zinc-blende InP, P_In-P_In associate, Cs-symmetric defect, net charge +2
functional: DFT-r2SCAN
remark: the defect has a further local mode, which wasn't calculated; further local modes may be missing; may depend on the cell's size and k-points
mean P–P distance (4 P neighbours) at the defect P atom with the shorter distance to its nearest P: 2.261 Å
mean distance from P to 3 P neighbours (for the defect's P with the longer distance to its nearest P): 2.275 Å
total spin magnetic moment: 0 μB